DFT results

## ScIn2GaO6 (P-6m2)
DFT (PBEsol) results
elastic stiffness constant C33: 264.3 GPa
elastic stiffness constant C44: 75.58 GPa
Poisson's ratio (Hill): 0.329
longitudinal sound velocity v_l (polycrystalline): 6.625 km s⁻¹
speed of sound (shear waves, polycrystal): 3.342 km s⁻¹
Debye characteristic temperature from elastic data: 485.3 K

## LuRu2P2 (I4/mmm)
r2SCAN meta-GGA results
elastic stiffness constant C33: 310.7 GPa
elastic stiffness constant C44: 91.56 GPa
Poisson's ratio (Hill): 0.259
longitudinal sound velocity v_l (polycrystalline): 5.890 km s⁻¹
speed of sound (shear waves, polycrystal): 3.357 km s⁻¹
Debye characteristic temperature from elastic data: 449.2 K